Calculated properties

Calculations on Ta2Zn3Pt3 (space group Pmm2) (1 + 1 superlattice) with AM05 yield an electronic DOS in a window of about ±0.4 eV centered on the Fermi energy of 0.526 states/eV per atom.
With DFT (PBEsol), we obtain for Hf4GaGe (space group P4/nbm) (1 + 1 superlattice) an electronic DOS in a window of about ±0.4 eV centered on the Fermi energy of 0.742 states/eV per atom.
With DFT (PBEsol), we obtain for rhombohedral Pt$_2$Ag$_3$Ti$_3$ (space group R$\bar{3}$m, no. 166) (superlattice with 1/1 periodicity) an electronic DOS in a window of about ±0.4 eV centered on the Fermi energy of 1.068 states/eV per atom.
Calculations on cubic Al$_2$Pd (space group Fm$\bar{3}$m, no. 225) with WC yield an electronic DOS in a window of about ±0.4 eV centered on the Fermi energy of 0.387 states/eV per atom.
With DFT (PBEsol), we obtain for rhombohedral InCdZn$_2$Ca$_2$Ba (space group R$\bar{3}$m, no. 166) (superlattice with 2/2 periodicity) an electronic DOS in a window of about ±0.4 eV centered on the Fermi energy of 0.673 states/eV per atom.
Calculations on tetragonal AlZnY$_2$ (space group P4/mmm, no. 123) with hybrid DFT (HSE06) yield an electronic DOS in a window of about ±0.4 eV centered on the Fermi energy of 0.430 states/eV per atom.
With DFT (r2SCAN), we obtain for tetragonal NiCuO$_2$ (space group P$\bar{4}$m2, no. 115) (superlattice with 2/2 periodicity) an electronic DOS in a window of about ±0.4 eV centered on the Fermi energy of 0.540 states/eV per atom, a Hill shear modulus of 34.75 GPa, a modulus of elasticity (Hill average) of 98.22 GPa and a Poisson's ratio (Voigt–Reuss–Hill average) of 0.413.
Calculations on rhombohedral NiCuCoSi$_3$ (space group R3m, no. 160) with MS2 yield an electronic DOS in a window of about ±0.4 eV centered on the Fermi energy of 0.460 states/eV per atom.